Calculated properties

| crystal | space group | case | method | remark | result | observed |
|---|---|---|---|---|---|---|
| Fe4Co3Ni | Im-3m | - | PET-OMat-S (machine-learned potential) | without LO-TO splitting | highest zone-center phonon frequency 284 cm-1 | - |
| La2ScTiO6 | P4/mmm | at 8 GPa | DFT-PBE | - | change in volume -4.306 % | - |
| ZrGe2N4 | R3m | - | PET-MAD-S 1.6 (machine-learned potential) | - | lowest optical phonon at the zone centre (negative if imaginary) 94.41 cm⁻¹ | - |
| PbSn | R-3m | +3% biaxial strain in the (10-10) plane, other dimensions held | DFT-PBE | doubtful | energy relative to the unstrained cell 13.09 meV/atom | - |
| ordered Sc0.25Al0.75N | P3m1 | at 16 GPa | DFT-PBEsol | - | mean electron effective mass 0.84 m_e | - |
| ordered WS0.5Se1.5 | Pmn21 | - | PET-OMat-S+D3(BJ) (machine-learned potential) | - | formation energy -0.65 eV/atom | - |
| NaAg2 | Fd-3m | - | DFT-PBE | - | lowest optical phonon at the zone centre (negative if imaginary) 58.52 cm⁻¹ | - |
| Mg2ZnO3 | P-3m1 | -3.6% uniaxial strain along [0001], other dimensions held | DFT-PBE | - | energy relative to the unstrained cell 13.24 meV/atom; uniaxial stress, positive in tension -11.85 GPa | - |
| zirconia | Pca21 | -1.5% biaxial strain in the (001) plane, other dimensions held | PBE0@PBE | - | calculated band gap 6.72 eV | ZrO2 (phase not stated): band gap = 5.8 eV (gate oxide) |
| Bi2FeAlO6 | C2/m | at 8 GPa | PET-OMat-S (machine-learned potential) | - | volume 10.9 Å³/atom | - |
| Pb7S6Se | C2/m | -1% uniaxial strain along [001] | DFT-PBE | - | volume 27.4 Å³/atom | - |
| YScGaN3 | Imm2 | - | rSCAN | doubtful: it includes the strain energy of another functional's geometry | formation energy -1.36 eV/atom | - |